Simulation summary

| compound | symmetry | theory | R at λ = 450 nm [%] | R at λ = 550 nm [%] | R at λ = 633 nm [%] | R at λ = 650 nm [%] |
|---|---|---|---|---|---|---|
| LaRhSi | P4/nmm | DFT-r2SCAN | 46 | 44 | 46 | 47 |